First-principles data

## XeC2O4F2 [C2/m]
PET-OMat-S+D3(BJ) (machine-learned potential) results
volume: 19 Å³/atom

## BeTiIrAl [F-43m]
N12 results
volume: 13 Å³/atom

## Sn3Ge12Pb [P3m1]
MACE-MPA-0 (machine-learned potential) results
volume: 27 Å³/atom

## TaV2P3 [Immm], pressure: 3 GPa
GGA-PBEsol results
volume: 14 Å³/atom

## RhPt3Pd2 [P4/mmm]
MACE-MPA-0 (machine-learned potential) results
volume: 15 Å³/atom

## YSH [P-6m2]
r²SCAN results
volume: 15 Å³/atom

## NaMg2AlSeS3 [Cm], (010) plane strained biaxially by +1%
GGA-PBEsol results
volume: 23 Å³/atom

## LiNbO3-type ZnSnO3 [R3c], +0.75% biaxial strain in the (11-20) plane
PET-OMat-S (machine-learned potential) results
volume: 12 Å³/atom

## PdCo3SiGe3 [Cm], (100) plane strained biaxially by -2.4%
HSE06 results
volume: 13 Å³/atom

## Zr3CN2 [P-3m1]
PET-OMat-S (machine-learned potential) results
volume: 12 Å³/atom

## ZrNbNi12Sb2 [I4/mmm]
r²SCAN results
volume: 13 Å³/atom

## Mg2HgZnSeTe3 [P1]
PET-OMat-S (machine-learned potential) results
volume: 32 Å³/atom

## ZrIr2Co [P4/mmm], (100) plane strained biaxially by -2.4%
PET-OMat-S (machine-learned potential) results
volume: 14 Å³/atom

## Hf3Ti3Ru4Ir2 [P4/mmm]
r2SCAN+rVV10 results
volume: 16 Å³/atom

## ZnIn2O4 (zinc indate) [Cmcm]
r²SCAN results
volume: 12 Å³/atom

## FeIrSe3 [Cmc21]
GGA-PBEsol results
volume: 17 Å³/atom